We ran r2SCAN meta-GGA on ML molybdenum diselenide with an amorphous Al₀.₈Ti₀.₂O₁.₆ overlayer (remark: a learned potential made the glass; this method failed its lab check) and found that its ρ (insulator) is 3.134 g/cc and its insulator ε∞ is 3.111. When ScCo₄Al₈ in I4/mmm is calculated with r2SCAN meta-GGA, the per-atom electron population of the occupied Sc(3d) states is 2.0, the mean energy of the filled scandium 3d states measured from the Fermi level is -2.07 eV, the per-atom electron population of the occupied Co(3d) states is 8.0, the mean energy of the filled cobalt 3d states measured from the Fermi level is -2.00 eV, the per-atom electron population of the occupied Al(3p) states is 2.3 and the mean energy of the filled aluminum 3p states measured from the Fermi level is -4.01 eV. When CsMnTe2 in C2/m is calculated with r2SCAN with spin–orbit coupling, the Mn orbital magnetic moment (spin quantization axis along b) is 0.045 μB and the Mn orbital moment for magnetization along [0.27 −0.01 1] is 0.044 μB. We ran r2SCAN with spin–orbit coupling on FePt₄ in R-3m and found that its μ_orb of Fe (spins ∥ a) is 0.060 μB. When Cr₂MnGa in Imm2 is calculated with r2SCAN with spin–orbit coupling, the MCA constant is 0.12 MJ/m³ and the E_MCA is 0.014 meV per magnetic atom. When BaSr₃Ag in Pm-3m is calculated with r2SCAN meta-GGA, the principal EFG component Vzz at the Sr site is -7.31 ×10²¹ V/m², the size of the Sr NMR quadrupolar coupling CQ is 53.9 MHz and the highest ν_NQR(Sr) is 8.99 MHz. When W on Nb's site in MgNb2O6 in Pbcn is calculated with r2SCAN with HSE06 band edges (remark: further charges may be stable), the emission linewidth at 300 K for hole capture by the 0 charge state is 0.69 eV. We ran r2SCAN with spin–orbit coupling on MgFe₆Ge₄ in R-3m and found that its MCA constant is 0.14 MJ/m³ and its E_MCA is 0.021 meV per magnetic atom. We ran r2SCAN meta-GGA on recoil-free γ-ray resonance absorption by gold-197 in TiPd₆Au₂ in Fmmm and found that its quadrupole splitting (QS) at the Au site is -0.98 mm/s, its principal EFG component Vzz at the Au site is -9.27 ×10²¹ V/m² and its asymmetry parameter of the electric field gradient at Au is 0.02. When a palladium-site vacancy (VPd) in BaPd(SO₄)₂ in C2/m is calculated with HSE06 hybrid DFT, the (0/-1) acceptor level above the valence band is 0.76 eV and the (0/-1) acceptor level below the conduction band is 2.56 eV. When BaSnS₂ in P2₁/c is calculated with r2SCAN with spin–orbit coupling, the 900 K intrinsic carrier concentration is 4.1e+14 cm⁻³. When CrZn₂Al in P4/mmm is calculated with r2SCAN with spin–orbit coupling, the local orbital moment on Cr for spin quantisation along the c axis is -0.013 μB and the μ_orb of Cr (spins ∥ a) is -0.015 μB. We ran r2SCAN meta-GGA on SrCaAgAu in Amm2 and found that its principal EFG component Vzz at the Au site is -13.6 ×10²¹ V/m² and its asymmetry parameter of the electric field gradient at Au is 0.19. When holes in the valence band of SrHfF₆ in P2₁/c is calculated with r2SCAN with spin–orbit coupling (remark: The holes are so heavy that they may hop rather than move in bands, which the calculation assumes), the maximum PF/τ at 600 K is 1.5 ×10¹⁰ W/(m K² s) and the maximum PF/τ at 900 K is 2.0 ×10¹⁰ W/(m K² s). We ran r2SCAN meta-GGA on La₅AuGe₂ in I4/mcm and found that its principal EFG component Vzz at the Au site is 33.7 ×10²¹ V/m², its asymmetry parameter of the electric field gradient at Au is 0.00, its size of the Au NMR quadrupolar coupling CQ is 446 MHz and its highest ν_NQR(Au) is 223 MHz. When ordered NbTe₀.₅S₁.₅ in Pm is calculated with r2SCAN+rVV10, the r.m.s. amplitude of vibration of niobium parallel to the a axis at 298 K is 0.073 Å, the RMS atomic displacement (Nb, b axis, 298 K) is 0.076 Å, the rms thermal displacement of Nb atoms parallel to c at 298 K is 0.092 Å, the r.m.s. amplitude of vibration of tellurium parallel to the a axis at 298 K is 0.087 Å, the RMS atomic displacement (Te, b axis, 298 K) is 0.086 Å and the rms thermal displacement of Te atoms parallel to c at 298 K is 0.091 Å. We ran r2SCAN with spin–orbit coupling on CB electrons in anti-Ruddlesden-Popper Ba₄Sb₂O (remark: The undoped crystal's own electrons and holes change the coefficient by 10 μV/K or more up to 10¹⁸ per cm³ at 900 K, and the second set's often at heavier doping and lower temperature too. Those values hang on the gap, and on giving electrons and holes the same relaxation time. r2SCAN usually makes a gap too narrow. HSE06 gives these bands a gap of 0.95 eV) and found that its maximum PF/τ at 600 K is 12 ×10¹⁰ W/(m K² s) and its maximum PF/τ at 900 K is 25 ×10¹⁰ W/(m K² s). When CaFeTi(PO4)3 in R3c (at 300 K) is calculated with r2SCAN+U, the cutoff frequency for 50% of the phonon heat transport is 69 cm⁻¹ and the cutoff frequency for 90% of the phonon heat transport is 239 cm⁻¹. We ran r2SCAN meta-GGA on La₂Mg₄RhPt in Amm2 and found that its principal EFG component Vzz at the Pt site is 29.6 ×10²¹ V/m² and its asymmetry parameter of the electric field gradient at Pt is 0.60. When Y₅Mn₂Te₂ in Cmcm is calculated with r2SCAN+rVV10, the principal EFG component Vzz at the Te site is 7.36 ×10²¹ V/m² and the asymmetry parameter of the electric field gradient at Te is 0.66. We ran r2SCAN+U shifted to the HSE06 gap on Ti₂O₂F₃ in Cc and found that its α_direct at λ = 589 nm is 11 per μm and its maximum theoretical PV efficiency for a 0.5-micrometer-thick absorber (direct absorption only) is 25.3 %. When SrIrInGa in R3m is calculated with r2SCAN meta-GGA, the principal EFG component Vzz at the Ir site is 22.2 ×10²¹ V/m² and the asymmetry parameter of the electric field gradient at Ir is 0.00. When the HfSiS/ML bismuth oxyiodide contact is calculated with r2SCAN+rVV10 with HSE06 band edges (remark: this method failed a lab check: a barrier's change between two contacts, against spectra), the n-type Schottky barrier is -0.106 eV. When holes in W3MoTe6Se2 in P3m1 is calculated with HSE06 with spin–orbit coupling, the thermopower S with 1e+18 carriers/cm³ at 600 K is 9 uV/K.